Calculated properties

| crystal | space group | case | method | result | expt. |
|---|---|---|---|---|---|
| Ba3SnS | Pnma | temperature: 600, bands: hse06, carriers: holes, doping: 19 | AMSET without the carriers' screening of phonons (r2SCAN's bands fitted to HSE06's, with spin-orbit coupling) | mobility of holes at 600 K by AMSET 1 cm²/(V s); mobility of holes at 600 K by AMSET along the second-best axis 1 cm²/(V s); share of polar phonons in the pure crystal's scattering of holes at 600 K 91 %; rate at which polar phonons scatter holes in the pure crystal at 600 K 383.1 per ps; mobility with 10¹⁹ holes per cm³ at 600 K by AMSET 1 cm²/(V s); conductivity with 10¹⁹ holes per cm³ at 600 K by AMSET 2 S/cm | - |
| F2 Nb1 O2 Tl1 | #7 | - | r2SCAN+rVV10 | shear modulus 23 GPa; Young's modulus 62 GPa | - |
| Bi4Si3O12 | I-43d | temperature: 300 | Boltzmann equation in PET-MAD, on a structure that the potential relaxed and DFT didn't | mean lattice thermal conductivity at 300 K by the Boltzmann equation in a learned potential 2.35 W/(m K); lattice thermal conductivity in its best direction at 300 K by the Boltzmann equation in a learned potential 2.35 W/(m K); lattice thermal conductivity in its worst direction at 300 K by the Boltzmann equation in a learned potential 2.35 W/(m K); ratio of the best direction's lattice thermal conductivity to the worst's at 300 K by the Boltzmann equation in a learned potential 1.00; mean lattice thermal conductivity with one isotope of each element at 300 K by the Boltzmann equation in a learned potential 2.36 W/(m K); mean width of the phonons, as a share of their frequency, at 300 K by the Boltzmann equation in a learned potential 2.52 % | thermal conductivity 2.82 W/(m K) (ceramic, sintered at 900 °C) |
| B1 Mo1 O3 | #167 | - | r2SCANh | calculated least direct gap 3.08 eV; calculated band gap with spin-orbit coupling 2.86 eV; density 5.16 g/cm³; energy above competing phases -20 meV/atom | - |
| Ag1 Cl2 Li1 | #227 | - | r2SCAN+rVV10 | bulk modulus 44 GPa | - |
| H1 Mg1 Pt1 | #187 | - | r2SCAN+rVV10 | volume 12 Å³/atom | - |
| Ca2 Mg3 P4 Zn1 | #164 | - | r2SCANh | static permittivity 14 | - |
| Al4 Bi2 In1 Sb3 | #160 | - | HSE06+D3 | net moment 0.0 μB/atom | - |